1. F-terminated α-quartz SiO2(0001) (9.7 F/nm²), etch step (*O)SiF3 + CF4(g) → *OCF3 + SiF4(g) (CF4 breaking the last Si-O back bond; once the site has reacted with 1 HF), cell area 1.44 nm²: transition-state theory on HSE06-D3(BJ)//r2SCAN+rVV10 with a ωB97M-V cluster correction (remark: r2SCAN+rVV10 missed its lab check on barriers) log10 of the rate of crossing the barrier in s⁻¹ (from the gas at 1 Torr, per free site, 25 °C) -73.1, log10 of the rate of crossing the barrier in s⁻¹ (from the gas at 1 Torr, per free site, 250 °C) -41.5, log10 of the rate of crossing the barrier in s⁻¹ (from the gas at 1 Torr, per free site, 600 °C) -24.5, log10 of the rate constant of crossing the barrier in s⁻¹ (from the adsorbed state, 25 °C) -64.8